Li2B2S5 (C2/c); r2SCAN+rVV10; ρ_calc: 2.38 g/cm^3; energy above the convex hull of competing phases: -20 meV/atom; atomization energy per atom: 4.32 eV per atom